rev-vdW-DF2 gives the surface reaction ZrBr₄* + AlI₃* → AlBrI₃* + ZrBr₃* on Al-terminated D0_23-ZrAl₃(110) (remark: further bonds break past the saddle) a Zr-Br distance in the transition state (breaking bond) of 4.71 Å, a Br-Al distance in the transition state (forming bond) of 2.87 Å, a magnitude of the transition state's imaginary frequency (rigid slab) of 51 cm-1, a net Bader charge on the adsorbate in the transition state of -2.42 e and a zero-point correction to the forward barrier of -0.02 eV.